When Ga on the Al site in AlMn (P4/mmm, #123) (dopant: Ga, 5%) is calculated with DFT (PBEsol), the DOS within ~0.4 eV of EF is 0.592 states/eV per atom, the spin polarization near EF is -38.63 %, the total spin moment ms of the cell is 44.99 μ_B and the maximum site-projected spin moment is 2.310 μ_B.
When a neutral Zn vacancy defect (site 3 of 5) in AlZn7Ca2 (P-4m2, #115) (simulation box of 30 atoms) is calculated with r2SCAN meta-GGA, the DOS within ~0.4 eV of EF is 0.465 states/eV per atom.
We ran GAM on In3AgTi4 (I4/mmm, #139) and found that its DOS within ~0.4 eV of EF is 1.108 states/eV per atom.
When HfNiCuIn (P-3m1) is calculated with r²SCAN+SOC, the DOS within ~0.4 eV of EF is 0.479 states/eV per atom.
We ran DFT (PBEsol) on In8Zr5Hf (Cmmm, #65) and found that its DOS within ~0.4 eV of EF is 0.690 states/eV per atom and its energy relative to the composition-weighted average of Hf3In4 and Zr3In4 in their P4/mbm forms is -5.487 meV per atom.
When Zn on the Cu site (site 1 of 2) in Al2Cu2NiIrTi2 (P-4m2, #115) (1/8 substitution) is calculated with HSE06 hybrid DFT, the DOS within ~0.4 eV of EF is 0.416 states/eV per atom.
When Fe on the Hf site (13-fold site) in Hf3Te2 (I4/mmm, #139) (1/15 substitution) is calculated with DFT-LDA, the DOS within ~0.4 eV of EF is 0.631 states/eV per atom, the spin polarization near EF is -1.56 %, the total spin moment ms of the cell is 1.786 μ_B and the maximum site-projected spin moment is 2.129 μ_B.
We ran HSE06 hybrid DFT on NiCo3Rh8Mo4 (Cm, #8) and found that its DOS within ~0.4 eV of EF is 0.455 states/eV per atom, its spin polarization near EF is 14.74 % and its maximum site-projected spin moment is 2.205 μ_B.
We ran HSE06 hybrid DFT on neutral antisite Cu on the Ir sublattice in Cu6AgIr (P4/mmm, #123) (simulation box of 32 atoms) and found that its DOS within ~0.4 eV of EF is 0.262 states/eV per atom.
We ran r²SCAN+rVV10 on a neutral Mo vacancy defect in Mo2RuVO10 (P4, #75) (simulation box of 28 atoms) and found that its DOS within ~0.4 eV of EF is 0.155 states/eV per atom, its spin polarization near EF is 59.42 %, its total spin moment ms of the cell is 1.983 μ_B and its maximum site-projected spin moment is 0.367 μ_B.
We ran rMS-RPBEl on Al3PdTa2 (P63/mmc, #194) and found that its DOS within ~0.4 eV of EF is 0.384 states/eV per atom.
We ran HSE06 hybrid DFT on Re on the Al site in L12 Al3Ti (1/24 substitution) and found that its DOS within ~0.4 eV of EF is 0.370 states/eV per atom.
We ran HSE06 hybrid DFT on GaCuPt2 (I4/mmm, #139) and found that its DOS within ~0.4 eV of EF is 0.207 states/eV per atom.
We ran SCAN+rVV10 on a neutral O vacancy defect in AlTi2O (P63/mmc, #194) (simulation box of 32 atoms) and found that its DOS within ~0.4 eV of EF is 0.606 states/eV per atom.
We ran r2SCAN meta-GGA on ZrSiGe (Pm, #6) and found that its DOS within ~0.4 eV of EF is 0.285 states/eV per atom, its VRH shear modulus G is 90.16 GPa, its isotropic Young's modulus in the Voigt–Reuss–Hill (VRH) scheme is 217.3 GPa, its energy relative to the composition-weighted average of ZrSi2 and ZrGe2 in their Cmcm forms is 15.99 meV per atom, its νH is 0.205 and its polycrystalline longitudinal sound velocity is 6.324 km s⁻¹.
We ran r²SCAN+D3(BJ)-ATM on neutral antisite Nb on the Ru sublattice (next to 8 Nb and 6 Ru) in ZnRu5Nb4 (P4/mmm, #123) (simulation box of 40 atoms) and found that its DOS within ~0.4 eV of EF is 0.785 states/eV per atom.
We ran optB88-vdW on neutral H in an interstitial position in IrSrSi (P4/nmm, #129) (simulation box of 24 atoms) and found that its DOS within ~0.4 eV of EF is 0.434 states/eV per atom.
We ran HSE06 hybrid DFT on a neutral Pt vacancy defect (site 1 of 3) in Sn3AuPt4Ca2 (P-4m2, #115) (simulation box of 30 atoms) and found that its DOS within ~0.4 eV of EF is 0.388 states/eV per atom.
We ran DFT-LDA on As on the Si site (site 1 of 2) in Ag4LaCaSi4 (P4/mmm, #123) (1/16 substitution) and found that its DOS within ~0.4 eV of EF is 0.260 states/eV per atom.
We ran HSE06 hybrid DFT on a neutral Ga vacancy in Ca2LaCu4Ga2 (C2/m) (27-atom cell) and found that its DOS within ~0.4 eV of EF is 0.461 states/eV per atom.
We ran r²SCAN+rVV10 on neutral antisite Co on the Pd sublattice (next to 4 Fe, 6 Ni and 2 Pd) in Ni6Pd2CoFe3 (Pm, #6) (simulation box of 24 atoms) and found that its DOS within ~0.4 eV of EF is 0.557 states/eV per atom, its spin polarization near EF is -49.20 %, its total spin moment ms of the cell is 33.97 μ_B and its maximum site-projected spin moment is 3.252 μ_B.
We ran DFT (PBEsol) on Fe4Ga4N (I4/mmm, #139) (remark: doubtful) and found that its DOS within ~0.4 eV of EF is 0.924 states/eV per atom.
When AlTiRh6 (Pmm2, #25) is calculated with DFT (PBEsol), the DOS within ~0.4 eV of EF is 1.003 states/eV per atom and the energy relative to the composition-weighted average of Rh3Al and Rh3Ti in their Pmmn forms is 10.53 meV per atom.
We ran HLE17 on Si on the Al site (next to 8 Al and 4 Rh) in Al5Rh2 (P63/mmc, #194) (1/20 substitution) and found that its DOS within ~0.4 eV of EF is 0.227 states/eV per atom.